First-principles data

When intermetallic Sc4PdCu2Ga (space group R-3m) is calculated with r2SCAN meta-GGA, the ΔEf is -0.56 eV/atom.
We ran OFR2 on a titanium substitutional on silicon in fluorite-type NiSi2 (1 in 16) and found that its mean density of states in a window of roughly ±0.4 eV centred on EF is 0.303 states/eV per atom.